{"formula": "C18H16N2", "sg": "P-1", "xc": "r2SCAN+rVV10", "m*_h,a [m_0]": 1.6}